Within HSE06, a Zn_V center in D022 vanadium trialuminide (I4/mmm, tetragonal) (1 in 9) is found to have an electronic DOS in a window of about ±0.4 eV centered on the Fermi energy of 0.173 states/eV per atom.
Within SOGGA, Ga4Zn4Y3 (C2/m, monoclinic) is found to have an electronic DOS in a window of about ±0.4 eV centered on the Fermi energy of 0.284 states/eV per atom.
Within PBEsol, Co3CuY2Ge4 (P-4m2, tetragonal) is found to have an electronic DOS in a window of about ±0.4 eV centered on the Fermi energy of 0.743 states/eV per atom, a near-EF spin polarization of -7.98 % and a largest on-site spin moment of 0.634 Bohr magnetons.
Within HISS, MgCo4Ge6 (I-42m) is found to have an electronic DOS in a window of about ±0.4 eV centered on the Fermi energy of 0.187 states/eV per atom.
Within PBEsol, Sn substituting for Ga (3-fold site) in SmCoGa5 (P4/mmm) (1 in 20) (remark: not the ground state) is found to have an electronic DOS in a window of about ±0.4 eV centered on the Fermi energy of 1.246 states/eV per atom, a near-EF spin polarization of 73.39 %, a total spin magnetic moment of the cell of 22.71 Bohr magnetons and a largest on-site spin moment of 5.439 Bohr magnetons.
Within rev-vdW-DF2, a neutral Al_i center in AlIn5As6 (P-1, triclinic) (36-atom cell) is found to have an electronic DOS in a window of about ±0.4 eV centered on the Fermi energy of 0.422 states/eV per atom.
Nb3As2P (Imm2, orthorhombic) was studied in PBEsol, where its electronic DOS in a window of about ±0.4 eV centered on the Fermi energy equals 0.266 states/eV per atom.
Within PBEsol, Zn2YO6 (P-31m, trigonal) is found to have an electronic DOS in a window of about ±0.4 eV centered on the Fermi energy of 1.231 states/eV per atom.
Within HISS, a neutral Y_i center in Au4Pd3Y (C2/m, monoclinic) (32-atom cell) (remark: doubtful: a label or description may not fit the structure that was computed) is found to have an electronic DOS in a window of about ±0.4 eV centered on the Fermi energy of 0.272 states/eV per atom.
Within r2SCAN+rVV10, a neutral v_Co center (next to 8 Co and 4 Cu) in Cu2NiCo5 (Pmm2, orthorhombic) (32-atom cell) is found to have an electronic DOS in a window of about ±0.4 eV centered on the Fermi energy of 0.829 states/eV per atom, a near-EF spin polarization of -66.46 %, a total spin magnetic moment of the cell of 37.84 Bohr magnetons and a largest on-site spin moment of 1.974 Bohr magnetons.
Within LAK, D019 InTi3 (remark: doubtful: the average over energy may be far from the value at the Fermi level itself, and can even change the other way) is found to have an electronic DOS in a window of about ±0.4 eV centered on the Fermi energy of 1.044 states/eV per atom.
uranium nitride chloride (P4/nmm, tetragonal) was studied in PBEsol+U+SOC (remark: doubtful), where its electronic DOS in a window of about ±0.4 eV centered on the Fermi energy equals 0.011 states/eV per atom.
Within SCAN+rVV10, a neutral v_Y center in YMg4Sr3 (P4/mmm, tetragonal) (32-atom cell) is found to have an electronic DOS in a window of about ±0.4 eV centered on the Fermi energy of 0.892 states/eV per atom.
Cu6Au5Pt (Immm, orthorhombic) was studied in HSE03, where its electronic DOS in a window of about ±0.4 eV centered on the Fermi energy equals 0.204 states/eV per atom.
Within r2SCAN, a Sc_La center (next to 7 Ga) in Ga3RhLa4 (Pmm2, orthorhombic) (1 in 16) is found to have an electronic DOS in a window of about ±0.4 eV centered on the Fermi energy of 0.858 states/eV per atom.
Within HISS, Zn6Au3La2 (P31m, trigonal) is found to have an electronic DOS in a window of about ±0.4 eV centered on the Fermi energy of 0.477 states/eV per atom.
A neutral Ni-on-Cu antisite in ZrNi4Cu (F-43m) (24-atom cell) was studied in r2SCAN+rVV10, where its electronic DOS in a window of about ±0.4 eV centered on the Fermi energy equals 0.768 states/eV per atom.
Within r2SCAN-L, Au2Hg2Pt4Zr (Imm2, orthorhombic) is found to have an electronic DOS in a window of about ±0.4 eV centered on the Fermi energy of 0.531 states/eV per atom.
Within r2SCAN, a Zn_In center (next to 4 In, 4 Mg and 4 Y) in In3YMg2 (C2/m, monoclinic) (1 in 18) is found to have an electronic DOS in a window of about ±0.4 eV centered on the Fermi energy of 0.377 states/eV per atom.
Within r2SCAN+rVV10, a neutral v_P center in Co2LaBP (I4mm, tetragonal) (25-atom cell) is found to have an electronic DOS in a window of about ±0.4 eV centered on the Fermi energy of 0.593 states/eV per atom.
Within r2SCAN, a Zr_V center in Rh5VSc2B2 (P4/mbm, tetragonal) (1 in 4) is found to have an electronic DOS in a window of about ±0.4 eV centered on the Fermi energy of 0.375 states/eV per atom, a near-EF spin polarization of 31.68 % and a largest on-site spin moment of 1.579 Bohr magnetons.
Within r2SCAN, a Pd_Hf center in dihafnium sulfide (P63/mmc, hexagonal) (6.25% Pd) is found to have an electronic DOS in a window of about ±0.4 eV centered on the Fermi energy of 0.419 states/eV per atom.
NbSc9Ge6 (P-31m, trigonal) (far pair) was studied in BEEF-vdW (remark: doubtful: the average over energy may be far from the value at the Fermi level itself, and can even change the other way), where its electronic DOS in a window of about ±0.4 eV centered on the Fermi energy equals 0.727 states/eV per atom.
ZnPt2Sc (I4/mmm, tetragonal) was studied in optB88-vdW, where its electronic DOS in a window of about ±0.4 eV centered on the Fermi energy equals 0.322 states/eV per atom.
Within LDA, a neutral Y vacancy in YCu3Ga2 (Cmmm) (36-atom cell) is found to have an electronic DOS in a window of about ±0.4 eV centered on the Fermi energy of 0.393 states/eV per atom.
A Ge_Nb center in cubic perovskite NbBaO3 (7.14% Ge) was studied in OFR2, where its electronic DOS in a window of about ±0.4 eV centered on the Fermi energy equals 0.247 states/eV per atom.
Within r2SCAN-L, a neutral v_Mg center in Y2MgN (P63/mmc, hexagonal) (32-atom cell) is found to have an electronic DOS in a window of about ±0.4 eV centered on the Fermi energy of 0.851 states/eV per atom.
A neutral v_Cu center (site 3 of 3) in Al6Cu3Ru (P3m1, trigonal) (30-atom cell) was studied in r2SCAN, where its electronic DOS in a window of about ±0.4 eV centered on the Fermi energy equals 0.236 states/eV per atom.
Within vdW-DF, Pd2Ti (I4/mmm, tetragonal) is found to have an electronic DOS in a window of about ±0.4 eV centered on the Fermi energy of 0.636 states/eV per atom.
Within r2SCAN, a neutral Co-on-Ni antisite (site 3 of 3) in CoNi7 (P-6m2) (24-atom cell) is found to have an electronic DOS in a window of about ±0.4 eV centered on the Fermi energy of 1.274 states/eV per atom, a near-EF spin polarization of -78.31 %, a total spin magnetic moment of the cell of 22.28 Bohr magnetons and a largest on-site spin moment of 2.053 Bohr magnetons.
Within r2SCAN, a Sn_Mg center (site 3 of 3) in Ir4NbMg3 (P4/mmm, tetragonal) (1 in 12) is found to have an electronic DOS in a window of about ±0.4 eV centered on the Fermi energy of 0.176 states/eV per atom.
A neutral v_Bi center in BiIn2Mg (P4/mmm, tetragonal) (32-atom cell) was studied in PBEsol, where its electronic DOS in a window of about ±0.4 eV centered on the Fermi energy equals 0.481 states/eV per atom.